Calculations on the gas-phase dissociation NbF4⁺ → NbF3 + F⁺ with ωB97M-V//ωB97X-D3(BJ) (remark: not checked against measurements; a ground state's spin is unsure) yield an energy of dissociation at 0 K of 14.87 eV.

Calculations on the gas-phase dissociation ZrMe(OMe)⁺ → ZrMe + OCH3⁺ (rearranged) with ωB97M-V//ωB97X-D3(BJ) (remark: not checked against measurements; a ground state's spin is unsure) yield an energy of dissociation at 0 K of 6.22 eV.